First-principles data

Task: estimate the rev-vdW-DF2 with spin-orbit coupling result for a bilayer of GaSe-type Ga2SSe (S-Ga-Ga-Se from the bottom) on GaSe in AbbA BaaB stacking (stacking order: bottom → top, anions: uppercase, in-plane lattices: strained to match) (remark: not checked against measurements).
Answer: valence-band maximum (VBM) energy referenced to the upper vacuum level, at a fraction 0.14 of the path from Γ to K -5.575 eV, wavefunction weight on layer 1 from the bottom at the valence band edge E<sub>v</sub> 65 %, wavefunction weight on layer 2 from the bottom at the valence band edge E<sub>v</sub> 35 %, CBM energy at the Γ point referenced to the top-surface vacuum level -4.195 eV, projected weight of the lowest-energy conduction band state on layer 1 from the bottom 14 % and projected weight of the lowest-energy conduction band state on layer 2 from the bottom 86 %

Q: What does RPBE//r2SCAN+rVV10 give for the reaction O-ZnMe* + H2O → O-Zn(OH)* + CH4 (co-reactant's ligand exchange; following O-H* + ZnMe2 → O-ZnMe* + CH4; the grafted Zn is bonded to one O and one OH of the surface) on hydroxylated cubic bixbyite In<sub>2</sub>O<sub>3</sub>(111) with 3.4 bridging OH groups per nm² (1.78 nm² surface cell) (remark: r2SCAN+rVV10 missed its lab check on barriers)?
A: The activation barrier from the adsorbed state is 1.66 eV, the ΔE‡ measured from the infinitely separated reactants is 1.20 eV and the backward barrier from the adsorbed products is 0.95 eV.

Q: What does ωB97M-V//r2SCAN+rVV10 give for the reaction Li* + F* + NH3(g) → Li(NH2)* + HF(g) at a top Li atom (originally bonded to 5 F) on (100)-oriented LiF surface (1.18 nm² surface cell) (remark: not checked against measurements)?
A: The reaction energy ΔE for taking up the ligand is 2.26 eV.

Task: estimate the DLPNO-CCSD(T)/CBS//B3LYP-D4 plus ωB97M-V/SMD solvation result for the aqueous reaction SiF3(CH=CH2) + H2O → CH2(=CH2) + SiF3(OH) (un-ionized molecules at 1 M in pure water, without explicit solvation) (remark: checked against only a few measurements).
Answer: ΔG<sub>rxn</sub> at 25 °C -94.3 kJ mol⁻¹